{"formula": "Y6Ir5", "sg": "I4/mmm, no. 139", "case": "double counting: fixed, bands: r2scan, kelvin: 600", "xc": "r²SCAN+DMFT at 600 K with a fixed double counting", "magnetic-ion character at the poorer band edge in DMFT, set to 0 if gapless or if a wide band determines the gap [%]": 0.00}
{"formula": "B19 MoPt", "xc": "DFT-r2SCAN", "V/N [Å^3/atom]": 15.1}
{"formula": "Ag2PbP2O7", "sg": "P-1", "case": "(01-1) surface", "xc": "DFT-r2SCAN", "E_surf [J/m2]": 0.32}
{"formula": "Al4As3P", "sg": "P-43m, no. 215", "xc": "r²SCAN+rVV10", "ρ_calc [g/cc]": 3.41, "decomposition energy (negative if stable) [meV/atom]": 4, "cohesive energy [eV per atom]": 4.10}
{"formula": "FeTiTe", "sg": "F-43m, no. 216", "xc": "DFT-r2SCAN", "ρ_calc [g/cc]": 7.70, "decomposition energy (negative if stable) [meV/atom]": 150, "cohesive energy [eV per atom]": 4.28}
{"formula": "CrSCl", "sg": "Pmmn, no. 59", "xc": "r²SCAN+rVV10", "V/N [Å^3/atom]": 19.9}
{"formula": "A15 V3Si", "sg": "Pm-3n", "xc": "DFT-r2SCAN", "remark": "the magnetic order is undecided", "maximum atomic magnetic moment μ_max [μB]": 0.18, "volume magnetization μ_0M [T]": 0.17, "magnitude of the spin polarization at the Fermi level [%]": 32, "energetic preference for ferromagnetism over the lowest-lying alternative ordering [meV per magnetic atom]": 4}
{"formula": "Cu3Ga3SiSe8", "sg": "P-4, no. 81", "xc": "DFT-r2SCAN", "ρ_calc [g/cc]": 5.23, "decomposition energy (negative if stable) [meV/atom]": 6, "cohesive energy [eV per atom]": 3.57}
{"formula": "Ca2AsI", "sg": "R-3m, no. 166", "xc": "r²SCAN+rVV10", "formation energy per atom [eV per atom]": -1.65}
{"formula": "Fe", "sg": "Fm-3m", "case": "double counting: fixed, bands: r2scan, kelvin: 600", "experimental value": "Fe (phase not stated): band gap = 0 eV (a metal, no gap)", "xc": "r²SCAN+DMFT at 600 K with a fixed double counting, paramagnetic", "calculated paramagnetic-phase band gap from dynamical mean-field theory [eV]": 0.0, "DMFT long-time local moment along one axis in the paramagnetic state, maximum over sites [μB]": 1.63, "largest equal-time local moment ⟨m_z²⟩^(1/2) from dynamical mean-field theory (DMFT) [μB]": 2.32}
{"formula": "cubic Gd2O3", "xc": "DFT-r2SCAN", "remark": "the magnetic order is undecided", "maximum atomic magnetic moment μ_max [μB]": 6.86, "volume magnetization μ_0M [T]": 0.00, "energetic preference for ferromagnetism over the lowest-lying alternative ordering [meV per magnetic atom]": -5}
{"formula": "SrGeSe2", "sg": "Pmc21", "xc": "the RPA on the bulk modulus (on r²SCAN's orbitals)", "B_RPA [GPa]": 44}
{"formula": "NaSi2N3", "sg": "Cmc2_1, no. 36", "xc": "HSE06, without spin-orbit coupling", "calculated energy gap of the cell's light-absorbing material [eV]": 5.76}
{"formula": "wolframite-type InVO4", "sg": "P2/c", "case": "(110) surface", "xc": "DFT-r2SCAN", "E_surf [J/m2]": 0.94}
{"formula": "CeNi6Zn6", "sg": "Immm, no. 71", "xc": "DFT-r2SCAN", "magnetic moment per atom [μ_B/atom]": 0.00}
{"formula": "RaSrNI", "sg": "R-3m, no. 166", "xc": "r²SCAN+rVV10", "magnetic moment per atom [μ_B/atom]": 0.00}